Calculated properties

Pb₃Zn₂SeTe₄ (space group R3m) by DFT-r2SCAN => heat of formation -0.40 eV atom⁻¹